According to r2SCAN+rVV10//rev-vdW-DF2, the reaction CH₃CH₂OH* → CH₃CH₂O* + H* on Ru(0001) precovered with 1.3 COD per nm² (1.59 nm² cell, cod: 1,5-cyclooctadiene) (remark: the same calculation in rev-vdW-DF2 missed its lab check on clean surfaces' barriers) has an activation barrier from the adsorbed reactant of 0.60 eV and a reverse activation barrier from the separately adsorbed products of 1.43 eV. At the RPBE//rev-vdW-DF2 level, the reaction CO* → C* + O* on Rh(211) precovered with 5.6 C per nm² (1.07 nm² cell) (remark: the surface itself rearranges; the layer has a lower arrangement that the search missed; the layer rearranges into a lower form than its reference) shows an activation barrier from the adsorbed reactant of 3.01 eV and a reverse activation barrier from the separately adsorbed products of 1.32 eV. According to RPBE//rev-vdW-DF2, the reaction Ir(acac)(CO)2* → Ir(CO)2* + acac* on Ir(211) precovered with 1.6 acac per nm² (1.82 nm² cell, acac: acetylacetonate) (remark: the layer rearranges into a higher form than its reference, and a lower one may exist; the layer has a lower arrangement that the search missed; the barrier may be too high, as the path starts above the reactants' lowest state; the search may have missed a lower arrangement of the layer) has an activation barrier from the adsorbed reactant of 0.61 eV. At the RPBE//rev-vdW-DF2 level, the reaction MoH2(EtCp)2* → MoH2(cyclo[C(CH2CH2)CHCHCHCH])(EtCp)* + H* on Mo(110) (remark: an adsorbate's ring lies on the surface, and has nearly left its metal; it probably has a faster way to split) shows an activation barrier from the adsorbed reactant of 1.02 eV.